According to DFT (r2SCAN), Ni₄Ag₂Si₇ in C2/m has a compression modulus of 153 GPa.